DFT results

r2SCAN meta-GGA predicts that fcc Ir symmetric tilt Σ5 (210)/[001] GB with Ag solute (one solute atom per 0.83 nm²) (remark: this method missed its lab check) has an E_seg at the most favorable segregation site, relative to a substitutional site in bulk Ir (negative if bound) of -1.04 eV.

r2SCAN+rVV10 predicts that a slab of Pca2_1 Hf₀.₅Zr₀.₅O₂(001) in contact on both sides with the (001) surface of short-circuited copper electrodes (8 cation planes thick, ordered alloy, fcc Cu strained to fit the film, abrupt single-domain model, polarization counted from cubic fluorite, planes counted from the interface that the polarization points away from) (remark: not checked against measurements) has a N(EF) in cation plane 7 of 0.0085 per eV per cation and a N(EF) in cation plane 8 of 0.15 per eV per cation.